First-principles data

[optB88-vdW] Ti2Ta2Nb2C3 (C2/m): electronic density of states near the Fermi level (within about 0.2 eV) = 0.589 states/eV per atom
[DFT (PBEsol)] Mg2Cd3Se3Te2 (R3m), -1.5% biaxial strain in the (10-10) plane (remark: doubtful: the gap is so narrow that the bands may be inverted): directionally averaged hole effective mass (harmonic mean) = 0.228 m_e
[HSE06 hybrid DFT] Sc6AsP2Sb3 (C2/m), -1.5% biaxial strain in the (010) plane, other dimensions held: computed energy band gap = 0.00 eV
[HSE06 hybrid DFT] zinc blende SiGe (F-43m), -3.6% uniaxial strain along [001]: theoretical density = 3.975 g cm⁻³, mean NN distance = 2.392 Å, shortest Si–neighbor distance in the first coordination shell = 2.392 Å, distance from Si to its farthest first-shell neighbor = 2.392 Å, avg. transverse strain ε_T = 1.019 %
[PET-OMat-S (machine-learned potential)] PtPd6Cd (P4/mmm): lowest Γ-point phonon frequency excluding acoustic modes (imaginary reported as negative) = 85.24 cm-1
[HSE06 hybrid DFT] tetragonal ruthenium sesquisilicide (P-4c2): computed energy band gap = 0.89 eV; vs experiment: band gap 0.44 eV (high-temperature, thermal gap)
[HSE06 hybrid DFT] PtS (platinum(II) sulfide) (P42/m), +2% biaxial strain in the (100) plane, other dimensions held (remark: doubtful: two programs disagree under PBEsol): strain energy per atom = 15.00 meV/atom
[r2SCAN+D3(BJ)-ATM+SOC] K3Rb3H4F2 (C2): directionally averaged hole effective mass (harmonic mean) = 1.506 m_e